According to r2SCAN-D4//ωB97X-D3(BJ), the gas-phase dissociation FeF2 → FeF + F (remark: not checked against measurements; a ground state's spin is unsure) has a bond dissociation energy D_0 of 5.75 eV.